{"formula": "U2Ir2Sn", "sg": "P4/mbm", "case": "(100) surface, 7.6 Å film", "xc": "r²SCAN", "remark": "doubtful", "electron work function [eV]": 3.17}
{"formula": "MoWIn2O8", "sg": "P-1", "xc": "r²SCAN-L", "DOS near EF (about ±0.4 eV) [states/eV per atom]": 0.158, "spin polarization around the Fermi energy [%]": 56.37, "largest local magnetic moment (spin contribution) [μ_B]": 1.535}
{"formula": "Hg7Se2Te5", "sg": "Cm", "xc": "HSE12", "calculated gap between the highest occupied and lowest unoccupied levels [eV]": 0.090}
{"formula": "Pd2Se3S", "sg": "P-3m1", "xc": "PET-OMat-S (machine-learned potential)", "remark": "doubtful: it includes the strain energy of another functional's geometry", "formation energy per atom [eV per atom]": -0.25}
{"formula": "cubic titanium disulfide", "xc": "PBEsol+DMFT", "max. long-lived d moment (PM state) [μ_B]": 0.000, "largest equal-time local magnetic moment of any d shell [μ_B]": 1.435}
{"formula": "K2CaSn2S4", "sg": "C2/m", "case": "(010) surface, 8.1 Å film", "xc": "r²SCAN+rVV10", "specific surface energy [J/m2]": 0.49}
{"formula": "LiMoOsAl(1 1 0) surface", "sg": "F-43m", "case": "10.6-Å-thick slab", "xc": "r²SCAN", "DOS near EF (about ±0.2 eV) [states/eV per atom]": 0.590}
{"formula": "Zr4CuAs", "sg": "P4/mcc", "case": "(101) surface, 4.1 Å film", "xc": "r²SCAN+SOC", "DOS near EF (about ±0.2 eV) [states/eV per atom]": 1.047}